{"compound": "aqueous [Zr(C2H4NO2)2(OH)3]⁻", "system": "pentagonal bipyramidal, singlet, ligand bound by 2 amine N and 2 carboxyl O; ligand, in any protonation state: glycinate", "method": "ωB97M-V/SMD//B3LYP-D4 with no outer waters", "intrinsic atomic orbital charge on Zr [e]": 1.64, "mean intrinsic atomic orbital charge per glycinate ligand [e]": -0.52, "mean intrinsic atomic orbital charge per hydroxide ligand [e]": -0.53, "intrinsic atomic orbital charge on the most positive H [e]": 0.384}
{"compound": "dissociation of adsorbed Al(C2H5)3 into adsorbed Al(C2H5)2 and C2H5 on the Al/Ir-terminated IrAl(110) surface bearing 2.9 CH2CHCH2 per nm²", "system": "surface cell area 1.02 nm²", "method": "harmonic transition-state theory on r2SCAN+rVV10//rev-vdW-DF2", "remark": "the same calculation in rev-vdW-DF2 missed its lab check on clean surfaces' barriers; an adsorbed state may be short-lived; it may split as it lands; the barrier may be too high, as the path starts above the reactants' lowest state; the layer rearranges into a higher form than its reference, and a lower one may exist; no saddle was found on the path; may be too fast, as any rise to the separated fragments isn't counted", "log10 of the forward rate constant in s⁻¹ (200 °C)": 2.8, "log10 of the forward rate constant in s⁻¹ (300 °C)": 4.5, "log10 of the forward rate constant in s⁻¹ (400 °C)": 5.6}
{"compound": "diffusive transport of phosphorus in the bulk of rhodium", "method": "GGA-PBEsol", "remark": "the same calculation in r2SCAN missed its lab check", "activation energy including any defect formation [eV]": 2.52}
{"compound": "additional O atom in a-VN", "system": "begun with parallel moments, mean over cells, without zero-point energy", "method": "RPBE on rescaled PBEsol geometries", "remark": "not checked against measurements; a most stable site has a host atom moved to another place, and a lower one may have been missed; the magnetic state may change with the impurity at a site; the glass itself settled at a site, which makes this unsure; leaves out a cell with no converged saddle; for H in metallic glasses such barriers are mostly above the measured ones; a learned potential made the glass", "activation energy of diffusion [eV]": 2.59}
{"compound": "monoclinic zirconium(IV) oxide", "system": "substitutional lithium on the zirconium site, charge -2, spin 1/2, about C1 symmetry, nucleus: O with 3 Zr at 2.05 to 2.20 Å, 2.72 Å from the atom with the most spin", "method": "HSE", "remark": "this charge is never the stable one", "principal ¹⁷O hyperfine value (smallest in size) [MHz]": -2.51, "principal ¹⁷O hyperfine value (middle in size) [MHz]": -2.87, "principal ¹⁷O hyperfine value (largest in size) [MHz]": -24.8, "core-polarization part of the isotropic ¹⁷O hyperfine coupling [MHz]": 6.08}
{"compound": "gold dialuminide", "space_group": "Fm-3m", "system": "substitutional hafnium on the gold site, rich limits from the elemental reference phases or the onset of spontaneous vacancy formation, neglecting secondary compound phases", "method": "RPBE on r2SCAN geometries", "remark": "not checked against measurements", "solution energy (Au-rich, Hf from bulk Hf) [eV]": 3.52, "solution energy (Al-rich, Hf from bulk Hf) [eV]": 2.27}
{"compound": "dissociative ionization of gaseous HfF4(PH3) by electron impact to give HfF4 + PH3⁺ + 2 e⁻", "method": "CCSD(T)//ωB97X-D3(BJ)", "remark": "not checked against measurements", "thermochemical threshold energy at 0 K [eV]": 10.22}
{"compound": "gallium(III) antimonide-I", "system": "substitutional lithium on the gallium site", "method": "r2SCAN+rVV10 with HSE06 band edges", "remark": "a further charge may be stable", "highest stable charge [e]": 0.00, "lowest stable charge [e]": -2}
{"compound": "second intermediate in the aqueous oxidation of the Si-P bond of Si(OH)3-PH2 (a cluster model of phosphorus-doped silicon) by peracetic acid", "system": "3 further explicit waters, etchant at 1 mol/L, multistep oxidation; at this point: adduct after the oxidant has split", "method": "ωB97M-V/SMD//B3LYP-D4", "Si-P Wiberg bond order (bond to the leaving group)": 0.69, "intrinsic atomic orbital charge on the central Si [e]": 1.65, "intrinsic atomic orbital charge on the leaving P [e]": 0.90}
{"compound": "O interstitial near the SiO2/GaN(1-100) interface", "system": "5.4 Å into the GaN from interface 1, bonded to 4 Ga at charge +2, bonded to 1 Ga + 1 N at charge 0", "method": "HSE", "remark": "one site in one model; includes a wider rearrangement of the stack; the defect moves or rebonds away from this site; this method missed its lab check; includes rebonding", "vertical level above valence band of GaN (charge +2 to +1) [eV]": 2.18, "relaxation energy after the vertical transition (charge +2 to +1) [eV]": 0.97, "vertical level above valence band of GaN (charge +1 to +2) [eV]": 0.10, "relaxation energy after the vertical transition (charge +1 to +2) [eV]": 1.11, "mass-weighted displacement ΔQ between the charge states (+2/+1) [amu^½ Å]": 3.0}
{"compound": "transition state of the gas-phase protolysis Ni(CH2CHCH2)Cp + CH3CH2OH → Ni(CH3CH2O)Cp + CH3CHCH2", "system": "on the triplet potential energy surface", "method": "ωB97X-D3(BJ)", "H-C distance (forming bond) [Å]": 1.42, "H-C Mayer bond order (forming bond)": 0.52}
{"compound": "single ruthenium adatom at a B step with a triangular microfacet on Ru(0001), with Ni in every third edge site", "method": "transition-state theory on PBEsol", "remark": "the same calculation in r2SCAN+rVV10 missed its lab check on barriers; a lower route may have been missed; functionals disagree on its spin; the added element's arrangement is assumed", "rate per path of hopping on the terrace (25 °C) [s⁻¹]": 2.6, "rate per path of hopping on the terrace (100 °C) [s⁻¹]": 700, "rate per path of hopping on the terrace (250 °C) [s⁻¹]": 420000, "rate per path of hopping on the terrace (400 °C) [s⁻¹]": 1.5e+07}
{"compound": "AlN(0001) with three of every four top Al atoms bonded to OH and the fourth to H2O", "system": "recoil ejection of Al(OH2) from the surface, T = 0 K, supercell area 1.00 nm², outward normal recoil of the whole Al(OH2) species, with its Al atom 2.36 Å deeper than the topmost atom and 3 Al–N bonds to the surface", "method": "r2SCAN molecular dynamics", "remark": "not checked against measurements", "outward kinetic energy left to the Al once it has escaped (estimated after a recoil of 25.23 eV) [eV]": 0.53, "outward kinetic energy left to the Al once it has escaped (estimated after a recoil of 26.62 eV) [eV]": 1.31}
{"compound": "aqueous oxidation of the Si-Ge bond of SiH2-Ge on an edge of a ten-atom cage cut from silicon and capped with H, as on a (100) face, with Si elsewhere (a cluster model of SiGe) by H2O2", "system": "3 additional explicit water molecules, 1 M etchant, stepwise oxidation", "method": "LC-ωPBE-D3(BJ)/SMD//B3LYP-D4", "remark": "this method missed its lab check; in ωB97M-V/SMD it lies below a neighboring minimum, so is no barrier from that side", "Gibbs energy of the first transition state relative to the separated reactants (Si-O forms and 2 H transfers, 25 °C) [kJ/mol]": 102.9}
{"compound": "[B(H2PO4)(OH)2(H2O)](aq) + H3PO4(aq) = [B(H2PO4)2(OH)(H2O)](aq) + H2O", "system": "ligand, in any protonation state: phosphate", "method": "PBE0-D3(BJ)/SMD//B3LYP-D4 with 12 explicit outer waters", "remark": "not checked against measurements, and ωB97M-V/SMD's mean absolute error on binding constants is 2.5 log units", "log10 of the equilibrium constant at 25 °C": -0.8}
{"compound": "a-SiO2 slab with a surface OH concentration of 4.1 per nm²", "system": "reaction O-H* + O-Al(OiPr)2* → (O)2Al(OiPr)* + iPrOH (later ligand exchange; following O-H* + Al(OiPr)3 → O-Al(OiPr)2* + iPrOH; the grafted Al is bonded to one O and one OH of the surface), 1.45 nm² supercell", "method": "HSE06-D3(BJ)//r2SCAN+rVV10", "remark": "one patch of a glass that a learned potential made", "lowest unoccupied level of the slab (after the step, with any gaseous product gone, relative to vacuum) [eV]": -1.57}